DFT results

Calculations on cubic RuAl (Pm-3m, #221) (fully relaxed (112)[11-1] shear deformation) with RPBE (remark: not checked against measurements; in r2SCAN an instability sets in before the peak) yield an engineering shear strain γ at the ideal shear strength of 26.1 %.